When a Zn-for-Fe substitution in tetragonal FePdNi₂N [P4/mmm, No. 123] (1 in 6) is calculated with PBEsol, the a is 3.732 angstrom, the lattice parameter c is 3.861 angstrom, the average bond length at the dopant site (2 nearest neighbors) is 2.123 angstrom and the relative change in mean atomic volume is 0.737 %.